First-principles data

compound, symmetry, system, method, result
RhCu2In, P4/mmm, "Ru substituting for Rh, 1 in 8", optPBE-vdW, density of states within about 0.4 eV of the Fermi energy 0.323 states/eV per atom
nickel(II) chromite, "I41/amd, no. 141", "Al at the Ni position, on 1 of 4 sublattice sites", r2SCAN, density of states within about 0.4 eV of the Fermi energy 0.184 states/eV per atom; spin polarization ratio near the Fermi energy -99.85 %; total spin magnetic moment of the cell 29 Bohr magnetons; largest atomic spin magnetic moment 2.880 Bohr magnetons